compound & symmetry & method & average distance from Nb to its 5 nearest neighbors [Å] & average distance from Ta to its 5 nearest neighbors [Å] \\
\hline
CaTa2NbO8 & Cm, monoclinic & DFT (r2SCAN) & 2.033 & 1.973 \\